We ran rSCAN on CoPdSi4 [R-3m] and found that its density of states within about 0.4 eV of the Fermi energy is 0.189 states/eV per atom.